Task: estimate the SevenNet-l3i5 (machine-learned potential) result for Hf₂RuZn in Fm3̄m, no. 225 (remark: without LO-TO splitting).
Answer: top zone-centre optical mode 106 cm^-1

Q: What does DFT (LDA) give for Ba₄In₃Ga₃Si₂ in Imm2, no. 44 (remark: doubtful: it includes the strain energy of another functional's geometry)?
A: The formation enthalpy is -0.4 eV/atom.

Task: estimate the DFT-HSE06 result for Na₃Hg₂In₃Te₈ in P4̄, no. 81.
Answer: theoretical energy gap 1.3 eV

Q: What does DFT-r2SCAN give for LaYCu₂O₂Te₂ in P4mm, no. 99?
A: The softest optical mode frequency at q = 0 (negative if unstable) is 33.84 cm^-1.